Simulation summary

Within HSE06, a neutral Cl interstitial in CsCaMnCl6 (C2) (27-atom cell, from the pure elements) (remark: doubtful: it includes the strain energy of another functional's geometry) is found to have an E_f of 0.4 eV.
cubic PdScMg2 (F-43m) was studied in r2SCAN, where its atomic volume equals 19 Å³/atom.
The (001) face of monoclinic ReTl2Cl2Br4 (C2/m) (slab thickness = 5.9 Å) was studied in PBEsol (remark: not the ground state), where its magnetic moment per atom equals 0.3 Bohr magnetons per atom.
hexagonal Au2U (P6/mmm) was studied in PBEsol+SOC (remark: not the ground state), where its magnetic moment per atom equals 0.7 Bohr magnetons per atom.
rhombohedral SbAt3 (R-3) was studied in PET-MAD-S 1.6+D3(BJ) (machine-learned potential) (remark: without LO-TO splitting), where its top zone-centre optical mode equals 144 cm⁻¹.
The (110) face of orthorhombic In2PSb (Amm2) (slab thickness = 6.4 Å) was studied in r2SCAN, where its WF equals 4.3 eV.
Within r²SCAN+SOC, an Au(In)^{0} center (5-fold site) in tetragonal In3AuBa (I4mm) (25 atoms per supercell, pure elements as reference) (remark: doubtful: it includes the strain energy of another functional's geometry) is found to have an E_f of -0.1 eV.
An Al(Fe) center in orthorhombic FePO4 (C2221) (1/4 substitution) was studied in vdW-DF2 (remark: not the ground state), where its net spin magnetic moment per cell equals 15 μB and its largest on-site spin moment equals 3.938 μB.
Within LDA, monoclinic SnAg2MgTe3Se (Cm) (remark: doubtful: it includes the strain energy of another functional's geometry) is found to have a heat of formation of -0.2 eV/atom.
In (Im-3m) was studied in rSCAN, where its D(E) averaged from about 0.4 eV below to about 0.4 eV above EF equals 0.483 states/eV per atom.
Within r2SCAN, the (010) face of orthorhombic WScO4 (Cmmm) (slab thickness = 3.5 Å) is found to have a D(E) averaged from about 0.2 eV below to about 0.2 eV above EF of 0.521 states/eV per atom.
Within r²SCAN+SOC, Ir2Si (Pnma) is found to have a D(E) averaged from about 0.4 eV below to about 0.4 eV above EF of 0.461 states/eV per atom.